Calculated properties

Calculations on ilmenite-type zinc metagermanate with PBEsol yield a volume of 9.9 Å³ per atom. Calculations on RbMgP [P4/nmm] with PET-OMAD-S (machine-learned potential) (remark: without LO-TO splitting) yield a highest-frequency Γ mode without LO–TO splitting of 328 cm⁻¹. Calculations on KScS2 [P63/mmc] with LDA yield a wavenumber of the lowest-lying optical phonon at the Brillouin zone centre (negative if imaginary) of 65.61 cm⁻¹, a direction-averaged optical dielectric constant of 6.120, a n_∞ (orientational average) of 2.474 and an optical anisotropy Δn (n_e − n_o) of -0.422. Calculations on Er2CF2 [P-3m1] with SevenNet-0 (machine-learned potential) (remark: doubtful: it relaxed to a cell whose proportions differ from the given one's by over 8%) yield an elastic constant C44 of 47.63 GPa, a VRH Poisson's ratio of 0.278, a polycrystalline P-wave velocity of 4.192 km s⁻¹, a transverse sound velocity v_t of the polycrystalline aggregate of 2.323 km s⁻¹ and an elastic Debye temperature θ_D of 307.3 K.